First-principles data

crystal; system; functional; remark; trap energy E_T − E_V for the +2/+1 transition, with E_V of 4H-SiC [eV]; trap energy E_T − E_V for the +2/0 transition, with E_V of 4H-SiC [eV]; trap energy E_T − E_V for the +1/0 transition, with E_V of 4H-SiC [eV]
near-interface O vacancy in SiO2/4H-SiC(1-100); within a-SiO2, 1.2 Å beyond interface 2, first shell of 2 Si; TASK; "one site in one model; one charge is only metastable; the same calculation in HSE06 missed its lab check"; -0.19; -0.25; -0.32